Calculated properties

1. amorphous SiO2 surface with OH at an areal density of 4.1 nm⁻², C atom (in C4H12N, which has no bond to the surface; bonded to 2 H, N and C; one of 2 alike) of reacted HNEt2 (turned into C4H12N (with H from the slab, with no bond to the surface)), adsorbed at an areal density of 0.69/nm²: r2SCAN ΔSCF on r2SCAN+rVV10 geometries (remark: its lab check passed, but had no case like this; one small patch, and a learned potential made the glass; the surface is metastable, as it has a lower form; other products may be lower) carbon 1s ionisation energy referred to the adsorbate-free surface's vacuum level after calibration against a single measured line 292.22 eV
2. clean Ru(0001), C atom (in C2H6N; bonded to 3 H and N; C-N 1.44 Å) of the adsorbed product of the step Ta(NMe2)5 → Ta(NMe2)4* + NMe2*, adsorbed at an areal density of 0.99/nm²: r2SCAN ΔSCF on r2SCAN+rVV10 geometries (remark: its lab check passed, but had no case like this; the product may have lower forms) C 1s binding energy (referenced to the Fermi level, calibrated to one measured line) 285.52 eV